Calculated properties

| Compound | System | Method | Remark | s contribution to the local spin moment in the PAW sphere [electrons] | p component of the local spin magnetization in the PAW sphere [electrons] |
|---|---|---|---|---|---|
| underdense amorphous InGaZnO₄ of density 5.53 g/cm³ | O atom (neighbours Zn at 1.98 Å (which has 4 O), In at 2.05 Å (4 O), In at 2.11 Å (5 O); 2.74 Å from the defect) at an O vacancy (charge +1; the missing O was bonded to 1 In and 2 Ga; nearest metals Ga at 1.7 Å, In at 1.8 Å, Ga at 2.5 Å, Zn at 3.4 Å and In at 3.4 Å) | r2SCAN | a learned potential made the glass; this form is never the stable one in HSE06 | 0.005 | 0.089 |